Task: estimate the r²SCAN result for GeSi2O6 (C222) (+1.6% biaxial strain in the (001) plane).
Answer: strain energy Es 2.531 meV/atom and avg. in-plane stress (+ = tension) 1.958 GPa

Q: What does PET-OMat-S (machine-learned potential) give for tetragonal YbMn2Ge2 (I4/mmm) (under biaxial strain of +0.8% in the (001) plane) (remark: not the ground state)?
A: The strain energy Es is 1.279 meV/atom and the avg. in-plane stress (+ = tension) is 1.538 GPa.

Q: What does MACE-MPA-0 (machine-learned potential) give for tetragonal W5Ge3 (I4/mcm) (under biaxial strain of -3% in the (001) plane)?
A: The strain energy Es is 48.65 meV/atom and the avg. in-plane stress (+ = tension) is -19.02 GPa.

Task: estimate the PET-MAD-S 1.6 (machine-learned potential) result for NiAl2 (C2/m) (-0.75% biaxial strain in the (100) plane).
Answer: strain energy Es 1.101 meV/atom and avg. in-plane stress (+ = tension) -1.828 GPa

Task: estimate the r²SCAN result for CsK2AsO4 (I-42m) (-0.5% uniaxial strain along [110]).
Answer: strain energy Es 0.022 meV/atom and longitudinal stress in uniaxial tension (+) or compression (−) -0.073 GPa

Task: estimate the GGA-PBEsol result for hexagonal Mg2Sc2O5 (P6_3/mmc) (-4.5% uniaxial strain parallel to [1-100]).
Answer: strain energy Es 10.55 meV/atom and longitudinal stress in uniaxial tension (+) or compression (−) -5.671 GPa

Task: estimate the PET-OMat-S (machine-learned potential) result for In4PSb3 (R3m) (-2.25% uniaxial strain along [0001], other dimensions held).
Answer: strain energy Es 4.600 meV/atom and longitudinal stress in uniaxial tension (+) or compression (−) -1.911 GPa

Task: estimate the MACE-MPA-0 (machine-learned potential) result for RuCuAl4 (P4/mmm) (+1.5% biaxial strain in the (001) plane).
Answer: strain energy Es 2.362 meV/atom and avg. in-plane stress (+ = tension) 1.545 GPa

Q: What does GGA-PBEsol give for BaSnF6 (Fm-3m) (+1.6% biaxial strain in the (111) plane, other dimensions held)?
A: The strain energy Es is 2.322 meV/atom and the avg. in-plane stress (+ = tension) is 1.338 GPa.

Task: estimate the GGA-PBEsol result for TlSe-type In0.5Ga0.5Te (under biaxial strain of -1% in the (100) plane).
Answer: strain energy Es 1.373 meV/atom and avg. in-plane stress (+ = tension) -0.693 GPa

Q: What does PET-OMat-S (machine-learned potential) give for TiAl3-type Pd3In (I4/mmm) (+3.6% shear strain between [100] and [001])?
A: The strain energy Es is 4.927 meV/atom and the shear stress τ is 2.658 GPa.

Task: estimate the GGA-PBEsol result for Cu2SiSe3 (Cc) (+2.25% biaxial strain in the (010) plane, other dimensions held).
Answer: strain energy Es 10.02 meV/atom and avg. in-plane stress (+ = tension) 3.404 GPa